1. tetragonal Ag2GaInSe4 [No. 82]: r2SCAN formation energy per atom -0.5 eV/atom
2. tetragonal F4MnSr [No. 88]: r²SCAN+U formation energy per atom -3.6 eV/atom